Calculated properties

* ordered Cd0.5Zn0.5HF (Cmmm, #65): PBEsol lowest zone-center optical phonon frequency (negative if imaginary) -78.68 cm-1
* ZrSeTe, sheet, +2% uniaxial strain in its plane, at right angles to a shortest lattice vector, other dimensions held: r²SCAN D(E) averaged from about 0.2 eV below to about 0.2 eV above EF 0.150 states/eV per atom
* LiBiO2 (lithium bismuth oxide) (P4mm, #99), +1.5% isotropic strain within the (100) plane: PBE+D3(BJ) εs 19.7
* AgLiSb2F12 (R-3m, #166): HSE06@PBE calculated lowest direct bandgap 3.849 eV